| Crystal | Symmetry | System | Theory | Remark | Result |
|---|---|---|---|---|---|
| unsupported (111) nanosheet comprising 5 cationic layers of orthorhombic Pca21-HfO₂ | - | polar axis along c, in-plane lattice parameters relaxed, areas refer to the as-cut cell, clean surfaces | r2SCAN+rVV10 | not checked against measurements; includes the effect of the field from its faces' net charge | surface excess energy per unit area relative to the parent crystal, averaged over both sides 1.727 J m-2; ΔE vs. bulk monoclinic (P21/c) 529.0 meV per cation |
| trigonal BaSi2 | P-3m1 | r2SCAN structure | LAK | - | ρλ along the a axis at constant λ 29.9 ×10⁻¹⁶ Ω m²; ρ₀λ product along c (constant mean free path approximation) 38.9 ×10⁻¹⁶ Ω m²; product of bulk resistivity and electron mean free path ρ_0λ (constant λ, conductivity averaged over directions) 32.4 ×10⁻¹⁶ Ω m² |
| the product complex of the gas-phase ligand exchange HfF4 + SiH2Cl2 → HfHF3 + SiHCl2F | - | singlet | ωB97X-D3(BJ) | - | Hf–F separation for the bond that undergoes scission in the reaction 2.42 Å; Mayer bond order for the hafnium–fluorine bond that undergoes cleavage in the reaction 0.15; Si–H separation for the bond that undergoes scission in the reaction 2.84 Å; Mayer bond order for the silicon–hydrogen bond that undergoes cleavage in the reaction 0.03; distance between the Hf and H atoms that become bonded in the reaction 1.86 Å; Mayer bond order for the hafnium–hydrogen bond established in the course of the reaction 0.94 |
| 3C-SiC | - | zinc atom occupying a silicon lattice site, neutral defect with 2 unpaired electrons, concentration 1 × 10²⁰ cm⁻³ | r2SCAN + T-matrix and Boltzmann transport | this method missed its lab check; leaves out scattering by the defect's spin or reorientation; rough, as its spin state depends on the k-points | average inverse relaxation time for phonon-defect scattering at 2 THz 1.2 ns⁻¹; average inverse relaxation time for phonon-defect scattering at 3 THz 14 ns⁻¹; average inverse relaxation time for phonon-defect scattering at 4 THz 440 ns⁻¹; average inverse relaxation time for phonon-defect scattering at 6 THz 160 ns⁻¹; average inverse relaxation time for phonon-defect scattering at 8 THz 120 ns⁻¹; average inverse relaxation time for phonon-defect scattering at 12 THz 86 ns⁻¹ |
| amorphous Si3N4 with 4.3 NH2 and 4.3 NH per nm² | - | reaction [C6H4N3]* + Mo(CO)6 → [C6H4N3]Mo(CO)5* + CO at a full inhibitor layer of benzotriazole (bound by benzotriazole + NH2* → C6H4N3* + NH3; 3.4 per nm²), less one molecule per cell,, 1.16 nm² cell | ωB97M-V//r2SCAN+rVV10 | not checked against measurements; an unconfirmed saddle; its edge-sharing tetrahedra may be unusually reactive; one patch of a glass that a learned potential made; the slab has a lower form | energy of the transition state with respect to the separated reactants 0.49 eV; transition-state energy relative to the adsorbed state 1.26 eV |
| gaseous Si(allyl)F3 | - | name: (allyl)trifluorosilane | CCSD(T)//ωB97X-D3(BJ) | not checked against measurements | VIE 10.27 eV; adiabatic IE 9.68 eV |
| phosphosilicate glass with one P to eight Si (modelled as Si32P4O74) | - | one He atom, at one cell's bottleneck, in a ring of 9 Si, 1 P and 10 O atoms, centred 2.21 Å from the nearest atom of the undisturbed glass, closest contact He to O 2.41 Å | transition-state theory on r2SCAN+rVV10 | not checked against measurements; the glass is a bond-switching model; uncertain by an order of magnitude or more; a real film may be far more permeable | log10 of that cell's dilute-gas permeability in mol/(m s Pa) at 25 °C -16.5; log10 of that cell's dilute-gas permeability in mol/(m s Pa) at 200 °C -15.2; log10 of that cell's dilute-gas permeability in mol/(m s Pa) at 400 °C -14.6; log10 of that cell's dilute-gas permeability in mol/(m s Pa) at 900 °C -13.9 |
| wurtzite AlN | P63mc | interstitial Al, charge -1, atom: N with 4 Al at 1.82 to 1.87 Å, 3.4 Å from the defect | PBEsol ΔSCF on r2SCAN geometries | such values missed their lab check | N 1s XPS chemical shift relative to the defect-free host -0.97 eV |
| Si-terminated fluorite CoSi2(111) with a flat, clean surface | - | as-cut spacing of 0.77 Å from the top layer to the (Co) layer below, A = 147 Å² per surface cell | r2SCAN + Boltzmann transport | this method missed its lab check on pure metals | surface diffuseness 1 − p (0 = fully specular) 0.314; resistivity size-effect coefficient per surface, Δρ × t, thick-film limit 5.92 μΩ cm nm; degree of diffuse electron scattering 1 - p without relaxation (0 when purely specular) 0.314; surface-scattering contribution to the resistivity–thickness product per surface, thick-film limit, for fully diffuse scattering (p = 0) 18.88 μΩ cm nm |
| gas-phase reaction IrHBr2 → IrBr + HBr | - | - | r2SCAN-D4//PBE0-D3(BJ) | not checked against measurements; the saddle lies below the separated products | ΔH^‡(298 K), single step 173.5 kJ/mol |
| Ge(100)-(2×1), with one H on each dimer atom | - | etch step (*Ge)2GeF2 + HF(g) → (*Ge)GeF3 + *GeH (HF breaking the Ge-Ge back bond; once the site has reacted with 1 HF), 1.28 nm² cell | r2SCAN+rVV10 | this method missed its lab check on barriers | ΔE‡ relative to the adsorbed reactants 1.84 eV; energy of the transition state with respect to the infinitely separated reactants 1.36 eV; backward activation energy E_a,b 1.48 eV |
| CsCl-type PdLu | #221 | - | LAK | not checked against measurements | ballistic conductance per unit area across the (001) plane 0.795 ×10¹⁵ S/m²; ballistic conductance per unit area across the (110) plane 0.901 ×10¹⁵ S/m²; ballistic conductance per unit area across the (111) plane 0.945 ×10¹⁵ S/m²; orientation-averaged ballistic conductance per unit area 0.894 ×10¹⁵ S/m² |
| In₂O₃ (cubic, Ia-3) with a substitutional La content of 9.5×10²⁰/cm³ (3.12% of In lattice sites) | - | periodic supercell, dopant charge state q = 0, site next to 6 O, undoped r2SCAN cell parameters, site point group 2, SOC not included | LAK on r2SCAN geometries | not checked against measurements; another form is close in energy, and other methods may prefer it | energy of the lowest VBM-derived level in the doped crystal relative to the undoped VBM -0.075 eV; spectral weight carried by the lowest component of the split valence band maximum 14 %; ΔE on doping of the 2nd-lowest split VBM level -0.006 eV; second-lowest-sublevel spectral weight of the split valence band edge E_v 80 % |
| CH3CH2SH on clean Ru(0001) | - | coverage 0.99 per nm², reacted: split into C2H5S (on Ru) and H (on Ru), 1 S-H bond opened | rev-vdW-DF2 | the same calculation in r2SCAN+rVV10 missed its lab check; other products may be lower | E_ads for reactive adsorption from the gas phase (negative if exothermic) -3.06 eV |
| gaseous Ni(NH2)2 | - | name: diamidonickel | binary-encounter-Bethe (BEB) theory on Hartree-Fock orbitals with an ωB97M-V threshold | not checked against measurements; its ionization threshold is unsure; Hartree-Fock's electronic state may differ from DFT's | maximum of the total ionization cross section σ_ion(E) for electron collisions 8.19 Å²; electron kinetic energy at the ionisation cross-section peak (E_peak) 84 eV |
| InAl7N8 | Cm | interstitial B, an ordered alloy | r2SCAN | this charge state isn't settled | d_min(B–N), q = -1 1.41 Å |